Calculated properties

At the rev-vdW-DF2 on r2SCAN+rVV10 geometries level, the reaction Ge-S + NH3 → Ge-NH2 + H-S of one molecule with one Ge-S bond in amorphous phase of GeS2 (a single typical 2.21 Å bond between the attacked Ge (bound to 4 S) and the leaving S (bound to 2 Ge, bond angle 99°)) (remark: the same calculation in r2SCAN+rVV10 missed its lab check on reaction energies; a learned potential made the glass) shows a ΔE_rxn (vs. free molecule + empty glass, negative = favourable) of 0.60 eV. According to optB88-vdW//rev-vdW-DF2, the reaction Si2H6* + F* → SiH3SiH2* + HF* on Si-terminated PtSi(011) (axes b < a < c) precovered with 5.1 F per nm² (supercell area of 1.58 nm²) (remark: not checked against measurements; it may split as it lands; the surface itself rearranges) has a surface reaction energy ΔE, each adsorbate in its own cell of 0.73 eV. According to rev-vdW-DF2//r2SCAN+rVV10, the etch step (*N)2(*NH)SiF + H2O(g) → (*N)2SiF(OH)···*NH2 (H2O adding across the Si-N back bond (to *NH)) on amorphous Si3N4 terminated with 4.3 F atoms and 4.3 NH groups per nm² (Si centre, starting bond lengths Si–F 1.59 Å, Si–N 1.69, 1.80 and 1.84 Å, surface area per cell 1.16 nm²) (remark: not checked against measurements; its edge-sharing tetrahedra may be unusually reactive; one patch of a glass that a learned potential made; one site of one small amorphous model; other bonds change too; the surface is metastable, as it has a lower form) has a ΔE (separated reactants → product) of -2.37 eV. At the rev-vdW-DF2//r2SCAN+rVV10 level, the etch step (*O)2GeF2 + HF(g) + H2O(g) → (*O)GeF3 + *OH + H2O(g) (HF breaking the Ge-O back bond, with H2O as the proton's relay; once the site has reacted with 1 HF; Ge in place of the reacting Si atom) on α-cristobalite SiO2 cut along the (101) plane and hydroxylated to 4.9 Q³ Si–OH groups per nm² (cell area 1.63 nm²) (remark: not checked against measurements; other bonds change too) shows a reaction energy from separated reactants to separated products at the most favorable site found of -0.28 eV. According to r2SCAN+rVV10//rev-vdW-DF2, the reaction O3* → O2* + O* on Rh(211) precovered with 1.7 hfac per nm² (1.78 nm² cell, hfac: hexafluoroacetylacetonate) (remark: not checked against measurements; it may split as it lands; the layer has a lower arrangement that the search missed; the search may have missed a lower arrangement of the layer; the slab's lower magnetic state isn't used) has a surface reaction energy ΔE, each adsorbate in its own cell of -2.80 eV. According to optB88-vdW//rev-vdW-DF2, the reaction Si3H8* → SiH3SiH2SiH2* + H* on Si-terminated CoSi2(111) precovered with 2.7 Me-amd per nm² (1.49 nm² cell, Me-amd: N,N'-dimethylacetamidinate) (remark: not checked against measurements; the layer rearranges into a lower form than its reference; the layer has a lower arrangement that the search missed) has a surface reaction energy ΔE, each adsorbate in its own cell of -0.77 eV. At the optB88-vdW//rev-vdW-DF2 level, the reaction ZrCpCl3* + H* → ZrCpCl2* + HCl* on Al-terminated D023-ZrAl3(110) (remark: this method puts whole depositions too far uphill) shows a surface reaction energy ΔE, each adsorbate in its own cell of 1.41 eV. According to rev-vdW-DF2, HCOOH* → HCO* + OH* on Mo(321) precovered with 7.2 Cl atoms/nm² (supercell area of 1.11 nm²) (remark: not checked against measurements; the layer rearranges into a higher form than its reference, and a lower one may exist) has a surface reaction energy ΔE, each adsorbate in its own cell of -1.54 eV. At the RPBE//rev-vdW-DF2 level, the reaction Ru(Me-amd)2(CO)2* + O* → Ru(Me-amd)(CO)2* + CH3NC(CH3)(O)NCH3* on Ru(0001) (Me-amd: N,N'-dimethylacetamidinate) (remark: this method puts whole depositions too far uphill; a ligand is bound by another atom than usual) shows a surface reaction energy ΔE, each adsorbate in its own cell of 0.59 eV. At the rev-vdW-DF2//r2SCAN+rVV10 level, the etch step *Ga + *AsH + HF(g) + NH3(g) → *Ga-F + *AsH-H + NH3(g) (HF splitting its H-F bond over Ga and AsH, with NH3 as the proton's relay) on GaAs(110) with OH singly bound to each top Ga and H singly bound to each top As (1.35 nm² supercell) (remark: not checked against measurements; an adsorbed atom ends beneath the surface; the surface is metastable, as it has a lower form) shows a reaction energy from the separated reactants to the separated products, at the best site found of -0.13 eV. According to rev-vdW-DF2, the reaction hfac* → CHC(CF3)O* + CF3CO* on Ir(100) (hfac: hexafluoroacetylacetonate) (remark: not checked against measurements) has a surface reaction energy ΔE, each adsorbate in its own cell of -0.63 eV. At the rev-vdW-DF2 level, the reaction CH3CHCH3* → CH3CCH3* + H* on Ni/Si-terminated NiSi(010) (axes b < a < c) (remark: not checked against measurements) shows a surface reaction energy ΔE, each adsorbate in its own cell of -0.02 eV. According to rev-vdW-DF2, the dissociation of adsorbed CHCCHCHCHO into adsorbed CHCCHCHCO and H on Pt(111) (remark: not checked against measurements) has a surface reaction energy ΔE, each adsorbate in its own cell of -0.72 eV. According to r2SCAN on r2SCAN+rVV10 geometries, the reaction Y-O + HCl → Y-Cl + H-O of one molecule with one Y-O bond in amorphous Y2O3 (at one 2.19 Å bond picked for a low transition state, with the attacked Y bonded to 6 O, and the leaving O to 3 Y at angles of 113° and 124° to the bond) (remark: the same calculation in r2SCAN+rVV10 missed its lab check on reaction energies; a learned potential made the glass; other bonds change too; the search is unsure in glasses with a metal; the molecule falls apart with no barrier; the attacked bond doesn't fully break) has a ΔE_rxn (vs. free molecule + empty glass, negative = favourable) of -0.88 eV. According to ωB97M-V//r2SCAN+rVV10, the reaction SiF4(g) → SiF3* + F* (dissociative adsorption) at two neighbouring top atoms (bare Si and bare Si) on otherwise H-covered (0001) surface of 4H-SiC (0.98 nm² supercell) (remark: not checked against measurements; its electronic state is in doubt) has a reaction energy ΔE, separated reactants → product of -3.30 eV. At the r2SCAN+rVV10 level, the etch step *TaOCl + *Cl → TaOCl2(g) (the Ta is an adatom, and takes Cl from the terrace) on Ta(110) with 0.8×10¹⁴ Cl/cm² on its terrace (1.23 nm² supercell) (remark: not checked against measurements; the open-shell product is less sure) shows a reaction energy with the separated products as the final state of 5.90 eV, a ΔE_des of the gaseous product of 5.29 eV and a desorption energy of the gaseous product from its lowest adsorbed form found of 5.47 eV. At the r2SCAN+rVV10//rev-vdW-DF2 level, the reaction Hf(CH3OH)(MeCp)2(NH2)* → Hf(MeCp)2(NH2)* + CH3OH* on Hf/N-terminated HfN(100) (remark: this method puts whole depositions too far uphill) shows a surface reaction energy ΔE, each adsorbate in its own cell of -0.40 eV. According to optB88-vdW//rev-vdW-DF2, AlH3Cl* → AlH3* + Cl* on Al/Cu-terminated θ-CuAl2(101) (remark: this method puts whole depositions too far uphill) has a surface reaction energy ΔE, each adsorbate in its own cell of -0.19 eV. At the r2SCAN+rVV10//rev-vdW-DF2 level, cleavage of hydrogen from surface-bound CH3CH(CH3)CH3, with CH3CH(CH2)CH3 and H both staying adsorbed, on NiAl(100) terminated by aluminum (remark: not checked against measurements) shows a surface reaction energy ΔE, each adsorbate in its own cell of -0.62 eV. According to RPBE//r2SCAN+rVV10, the etch step (*Si)Ge(OH)3 + H2O(g) + H2O(g) → *SiH + Ge(OH)4(g) + H2O(g) (H2O breaking the last Ge-Si back bond, with a second H2O as the proton's relay; once the site has reacted with 2 H2O) on (100)-oriented Si0.5Ge0.5 with a 2×1 surface whose dimer atoms each carry one H (Ge site with initial Ge-O bond lengths of 1.78, 1.79 and 1.80 Å and Ge-Si of 2.39 Å, cleavage of the 2.39 Å bond, 1.22 nm² surface cell) (remark: not checked against measurements; may include the relief of strain in an etched pit; one random arrangement of the alloy) has a reaction energy from separated reactants to separated products of -0.51 eV, a reaction energy from separated reactants to adsorbed products of -0.42 eV and an energy required to desorb both gaseous products of -0.09 eV. According to RPBE//r2SCAN+rVV10, the etch step (*Si)2(*SiF)SnF + F2(g) → (*Si)2SnF2 + *SiF2 (F2 breaking the Sn-Si dimer bond; Sn in place of the reacting Si atom) on (2×1)-reconstructed Si(100) surface with each dimer atom capped by a single F (cell area 1.18 nm²) (remark: not checked against measurements) has a ΔE (separated reactants → product) of -6.46 eV. At the r2SCAN+rVV10//rev-vdW-DF2 level, the elementary step CH2CH2I* + O* → CH2ICH* + OH* on W(110) (remark: not checked against measurements) shows a surface reaction energy ΔE, each adsorbate in its own cell of 1.15 eV. According to r2SCAN+rVV10//rev-vdW-DF2, the reaction SiHCl3* → SiCl3* + H* on Ru/Si-terminated CsCl-type RuSi(110) precovered with 14.4 Si per nm² (0.97 nm² cell) (remark: not checked against measurements; the surface itself rearranges) has a surface reaction energy ΔE, each adsorbate in its own cell of -0.41 eV. At the r2SCAN+rVV10//rev-vdW-DF2 level, RuF4(a) → RuF3(a) + F(a) on RuAl(110)-Al/Ru (remark: this method puts whole depositions too far uphill; the energy of spin polarization is rev-vdW-DF2's; the slab's lower magnetic state isn't used) shows a surface reaction energy ΔE, each adsorbate in its own cell of -0.59 eV.